alpha-scandium oxide hydroxide by r2SCAN+rVV10 → modulus of elasticity in shear 61 GPa, Young's modulus (Y) 155 GPa
MnTe8S6O29(SO3) [P1] by r²SCAN → modulus of elasticity in shear 18 GPa, Young's modulus (Y) 43 GPa